First-principles data

formula & space group & system & theory & result \\
\hline
spinel mercury indium sulfide & - & - & r²SCAN & bulk elastic modulus 72 GPa \\
BaMgBiF & P4/nmm & substitutional Cu impurity at the Mg site & the study of a defect (r²SCAN+rVV10, against HSE06's band edges) & mid-gap defect formation energy in the most favourable chemical-potential limit 0.60 eV \\